{"formula": "Ir6SiY2", "sg": "Fm-3m, #225", "case": "V_{Y}^×", "xc": "r2SCAN with the RPA's correction", "energy of a vacancy of Y with the RPA's correction [eV]": 6.75}